Computed values

Crystal; Space group; Case; Theory; Remark; Result
PtSe2; -; sheet, bilayer, parallel stacking, Se over Se; PBE+D3(BJ); -; electron affinity 4.48 eV
Ge2P2Te; -; sheet, two layers, parallel, P over P; PBE+D3; -; theoretical band gap 0.00 eV
NbSiC2; P63mc, no. 186; -; GGA-PBEsol; -; volume 12.2 Å³/atom
GaSc2N3; P-3m1; -; GGA-PBE; -; "density 5.126 g/cm³; mean distance to the nearest neighbour 2.206 Å; lattice constant a 3.156 Å; lattice constant c 7.574 Å; mean distance from Ga to its 6 nearest neighbours 2.180 Å"
Co2Cu2AlIn; P3m1; 2 + 2 superlattice; GGA-PBE; -; volume 14.0 Å³/atom
VTe2; -; sheet, double layer, interlayer rotation 180°, Te at the V top site; rev-vdW-DF2; -; "lattice constant a 3.576 Å; mean distance to the nearest neighbour 2.704 Å; height between the outermost atoms 10.35 Å; spacing of the two layers' centres 6.845 Å"
BiSbSe2Te; -; sheet, two layers, parallel, Se over Se; DFT-LDA; doubtful; electron affinity 5.06 eV
CdBr2; -; sheet, two stacked monolayers, same orientation, bromine above deeper-lying bromine; rev-vdW-DF2; -; electron affinity 4.43 eV